With HISS, we obtain for near-interfacial V_O in an amorphous La2O3/SiO2 bilayer, both layers amorphous (a-La2O3, 1.5 Å from interface 2, 4-La-bonded site, E_F at a-La2O3 VBM, chemical potential from the O2 molecule) (remark: one site in one model; a nearby site is lower; a lower state of another sort isn't counted; not converged with the cell's size; not checked against measurements) an E_form(q = +1) of 2.32 eV.
With r2SCAN, we obtain for interstitial-type Ga defect near the boundary of non-crystalline HfO2 on non-crystalline In3GaZn2O8 (0.6 Å into the amorphous In3GaZn2O8 from interface 2, bonded to 6 O at charge +3, Fermi level at the VBM of amorphous In3GaZn2O8, against α-Ga) (remark: one site in one model; includes a wider rearrangement of the stack; not converged with the cell's size; not checked against measurements) an E_form(q = +3) of -5.47 eV.
Calculations on BCl(ads) on Rh(100) with RPBE//rev-vdW-DF2 (remark: the same calculation in rev-vdW-DF2 missed its lab check) yield a ΔE_f (vs. BH3(g), HCl(g), H2(g)) of -2.60 eV.
Calculations on substitutional gallium (Ga_Si) near the interface in an amorphous SiO2-on-InGaZnO4 stack, both layers amorphous (5.7 Å into the amorphous SiO2 from interface 1, at a site bonded to 4 O, Fermi level at the VBM of amorphous InGaZnO4, against α-Ga and Si) with HSE06 (remark: one site in one model; a hybrid's energy for a metal is a doubtful reference; not checked against measurements) yield an E_form(q = +1) of 6.38 eV, an E_form(q = 0) of 6.42 eV and an E_form(q = -1) of 7.13 eV.